VSn2Se6 in R-3, sheet, 2 layers by DFT (LDA) (remark: not the ground state; doubtful) => WF 6.0 eV
Ge2C in I-4m2, (100) surface, 5.2 Å film by DFT-r2SCAN => WF 5.2 eV
Au2Al (110) surface in Fm-3m, slab thickness = 12.7 Å by rev-vdW-DF2 => WF 5.0 eV
HfAuN, (010)-oriented film, about 10 Å thick, orientation given in the ordered crystal's axes, with silver in place of the outermost gold by DFT-r2SCAN => WF 3.6 eV
TiRhSi, (100) film, about 12 Å thick by DFT-PBEsol => WF 3.5 eV
MnAl (100) surface in Pmma, slab thickness = 8.5 Å by DFT-r2SCAN (remark: doubtful) => WF 4.6 eV
Sc3Co2Si4 (010) surface in C2/m, slab thickness = 7.8 Å by vdW-DF3-opt2 => WF 4.4 eV
MoNiCu (11-20) surface in P-6m2, slab thickness = 10.2 Å by HISS => WF 4.6 eV
Pd4Au3Sn (100) surface in I4/mmm, slab thickness = 6.3 Å by DFT-HSE06 => WF 4.8 eV
Y3AgZn2 (110) surface in P4/mmm, slab thickness = 7.5 Å by DFT-HSE06 => WF 3.5 eV
AgCu9 (100) surface in C2/m, slab thickness = 4.0 Å by r²SCAN+D4 => WF 4.3 eV
CaTaN2 in R-3m, (10-10) surface, 5.4 Å film by DFT-HSE06 => WF 3.8 eV
CuAl2AsSe2 (100) surface in I-4m2, slab thickness = 5.9 Å by vdW-DF2 (remark: doubtful) => WF 5.0 eV
Mg2Pd4Sn3, (001) film, about 9 Å thick ({0001} on the underlying hexagonal axes), with Pb for the outermost Sn by MVS => WF 4.5 eV
TiRuIrAl (110) surface in F-43m, slab thickness = 12.8 Å by DFT (LDA) => WF 4.8 eV
Ta5Mo4Co, (110)-oriented film, ca. 9 Å thick, outermost cobalt exchanged for nickel by BEEF-vdW => WF 4.8 eV
Ti5MnRh4 (110) surface in P4/mmm, slab thickness = 8.4 Å by DFT-HSE06 => WF 4.5 eV
ScPtNiSn (110) surface in F-43m, slab thickness = 4.5 Å by DFT-PBEsol => WF 3.9 eV
Y5PtAu4 (101) surface in P4/mmm, slab thickness = 3.5 Å by DFT-r2SCAN => WF 3.6 eV
IrRhNi2Al4 (11-20) surface in R-3m, slab thickness = 6.2 Å by DFT-HSE06 => WF 4.9 eV
TiCuSb (001) surface in I4/mmm, slab thickness = 13.4 Å by r²SCAN+SOC => WF 3.7 eV
Cu7In6 (10-11) surface in R-3m, slab thickness = 4.4 Å by AM05 => WF 4.0 eV
Nb2VC2, (001)-oriented film, about 11 Å thick, orientation given in the ordered crystal's axes, with chromium in place of the outermost vanadium by DFT-HSE06 (remark: doubtful) => WF 3.7 eV
Ni2AuZn, (100) film, about 8 Å thick (on the ordered crystal's own axes), with Pt for the outermost Au by DFT-r2SCAN (remark: doubtful: the cells may be in different spin or electronic states, so their differences needn't come from the stated change) => WF 5.0 eV
NbGe2 in P6422, (0001) surface, 9.0 Å film by DFT-PBEsol => WF 4.3 eV
Ni5SnSe2 in I4/mmm, atomically thin sheet, 1-layer slab by DFT-r2SCAN => WF 4.9 eV
CaAs in P-62m, (10-10) surface, 11.3 Å film by DFT (LDA) => WF 3.0 eV
La3Ir (100) surface in Pnma, slab thickness = 3.7 Å by DFT-PBEsol => WF 2.6 eV
Mg5Sb (100) surface in Cmmm, slab thickness = 8.9 Å by PBEsol+D3(BJ) => WF 3.8 eV
Au6GeBi2 in P-3m1, (0001) surface, 11.6 Å film by DFT-r2SCAN => WF 4.8 eV
MgRh2Ni (100) surface in I-4m2, slab thickness = 7.5 Å by OFR2 => WF 4.4 eV
Pd2Bi (110) surface in Cmc21, slab thickness = 10.1 Å by MS-B86bl => WF 4.1 eV